DFT results

GGA-PBEsol run on MnAg4ZnAl2 (P4/mmm, no. 123) finished: theoretical density = 8.109 g cm⁻³, mean nearest-neighbour distance = 2.743 angstrom, unit cell dimension a = 4.129 angstrom, unit cell dimension c = 7.276 angstrom, mean nearest-neighbour (NN) distance of silver for a coordination number of 12 = 2.808 angstrom